Calculations on BaSb2B2O7 [R32] with HSE06 hybrid DFT yield a theoretical energy gap of 3.59 eV.
With HSE06 with spin-orbit coupling, we obtain for ScNaGe₂O₆ [C2/c] a theoretical energy gap of 5.63 eV.
With GGA-PBEsol, we obtain for ZrGe₂ [Cmcm] a theoretical energy gap of 0.00 eV. Experiment gives ZrGe2 (Cmcm) a band gap of 0 eV (oC12 (ZrSi2), a metal, no gap).
Calculations on MnZn₃Se₄ [P4̄3m] with HSE06 hybrid DFT yield a theoretical energy gap of 2.41 eV.
Calculations on NbGeH [P6̄m2] with r2SCAN meta-GGA yield a theoretical energy gap of 0.00 eV.
With r2SCAN+rVV10, we obtain for Cd2Sn2SbP3 [C2] a theoretical energy gap of 0.45 eV.
Calculations on Bi₂CrTi₄ [I4/mcm] with r2SCAN+rVV10 yield a theoretical energy gap of 0.00 eV.
With HSE06 hybrid DFT, we obtain for HfNaCsTe₃ [Cmcm] a theoretical energy gap of 0.90 eV.
Calculations on Ta₂Zn₄O₉ [P3̄c1] with r2SCAN meta-GGA yield a theoretical energy gap of 3.56 eV.
With HSE06 hybrid DFT, we obtain for RbGd2CuSe4 [Cmcm] a theoretical energy gap of 1.73 eV.
Calculations on Fe2Co4GaSi [P4/mmm] with r2SCAN meta-GGA yield a theoretical energy gap of 0.00 eV.
With HSE06 hybrid DFT, we obtain for SrLa2Se4 [I-42d] a theoretical energy gap of 2.65 eV.
Calculations on ScAl2B6 [Pbam] with r2SCAN meta-GGA yield a theoretical energy gap of 0.00 eV.
With HSE06 hybrid DFT, we obtain for Dy₂C₃N₆ [C2/m] (remark: 4f levels left out) a theoretical energy gap of 3.57 eV.
Calculations on cubic AlLiK₂F₆ [Fm3̄m] with r2SCAN meta-GGA yield a theoretical energy gap of 8.89 eV.
Calculations on Zn₄CdTe₅ [I4̄] with r2SCAN meta-GGA yield a theoretical energy gap of 1.63 eV.